Compound & Symmetry & Case & Theory & Remark & Result \\
\hline
Cu$_{9}$La$_{2}$Mn$_{3}$P$_{7}$ & No. 174 & substitutional arsenic on the phosphorus site ($\mathrm{As_{P}}$) (next to 3 Cu and 6 Mn), 1 in 14 & DFT (r2SCAN) & not the ground state & density of states within about 0.4 eV of the Fermi level 0.210 states/eV per atom; spin polarisation near the Fermi level -6.29 %; net spin moment of the cell 28.57 μB; largest spin moment on one atom 4.160 μB \\
Sr4HfCoO8 & Cmmm & neutral Sr vacancy (site 1 of 2), 28-atom cell & r2SCAN+rVV10 & - & net spin moment of the cell 4 μB; largest spin moment on one atom 1.374 μB \\
high-pressure clinoenstatite (MgSiO3) & C2/c & In substituting for Mg (site 1 of 2), 1 in 12 & DFT-LDA & doubtful & net spin moment of the cell 0.035 μB; largest spin moment on one atom 0.010 μB \\
Ti5MnRh4 & P4/mmm & (110) surface, 8.4 Å film & hybrid DFT (HSE06) & - & calculated band gap 0.0 eV \\
As$_{4}$CoP$_{4}$Rh$_{3}$ & No. 1 & - & r2SCAN0 & doubtful: it includes the strain energy of another functional's geometry & energy of mixing from RhAsP and CoAsP in the P21/c structure 16.17 meV/atom \\
Al$_{2}$CoIr$_{2}$Pt & No. 139 & - & PET-OMat-S (machine-learned potential) & - & formation energy -0.6 eV per atom \\
ordered Mg$_{0.5}$Zn$_{0.5}$Pd (110) & No. 123 & 4.2 Å film & DFT (r2SCAN) & - & mean distance to the nearest neighbour 2.638 Å; distance between the film's outermost nuclei 2.342 Å; shortest distance between two atoms 2.602 Å \\
BaIn3Bi2 & C2/m & - & r2SCAN+SOC & - & formation energy -0.4 eV per atom \\
AlV$_{3}$Zr$_{2}$ & No. 166 & substitutional silicon on the aluminum site ($\mathrm{Si_{Al}}$), 1 in 4 & hybrid DFT (HSE06) & - & density of states within about 0.4 eV of the Fermi level 1.075 states/eV per atom \\
CaY2As2 & P4/mbm & (100) surface, 3.9 Å film & PET-OMAD-S (machine-learned potential) & - & surface energy 1.3 J/m² \\
Cd$_{3}$S$_{4}$Te$_{2}$Zn$_{3}$ & No. 156 & substitutional silver on the zinc site ($\mathrm{Ag_{Zn}}$) (site 3 of 3), 1 in 12 & r2SCAN+rVV10 & doubtful: the moment doesn't fit the electron count, so bands are partly filled on this k-mesh & net spin moment of the cell 0.556 μB; largest spin moment on one atom 0.093 μB \\
Pb$_{4}$Se$_{4}$SnTe (010) & No. 8 & 6.5 Å film & DFT (r2SCAN) & - & electron affinity 3.9 eV \\
PtSiTi & No. 62 & neutral carbon interstitial ($\mathrm{C_{i}}$), 24-atom cell, from the pure elements & r2SCAN+SOC & doubtful: it includes the strain energy of another functional's geometry & formation energy 2.1 eV \\
ordered BaSn$_{0.5}$Ge$_{0.5}$ & No. 11 & neutral barium vacancy defect ($\mathrm{Vac_{Ba}}$) (next to 8 Ba, 3 Ge and 4 Sn), 32-atom cell, from the pure elements & hybrid DFT (HSE06) & doubtful: it includes the strain energy of another functional's geometry & formation energy 2.3 eV \\
F$_{8}$SiSr$_{2}$ & No. 12 & - & DFT (r2SCAN) & - & calculated band gap 7.5 eV \\
C$_{4}$CrHf$_{4}$Ti & No. 12 & neutral nitrogen interstitial ($\mathrm{N_{i}}$), 30-atom cell, from the pure elements & AM05 & doubtful: it includes the strain energy of another functional's geometry & formation energy -3.8 eV \\